Computed values

HSE06 predicts that BiBO₃ (bismuth orthoborate) [#9] has a calculated VBM–CBM gap of 4.58 eV. HSE06 predicts that Ge4SiO4TeSe5 [C2221] has a calculated VBM–CBM gap of 2.81 eV. r2SCAN gives LaAuO₂ [#13] a calculated VBM–CBM gap of 1.44 eV. DD-r2SCANH with spin-orbit coupling predicts that RbKSi₆As₆ [#26] has a calculated VBM–CBM gap of 2.24 eV.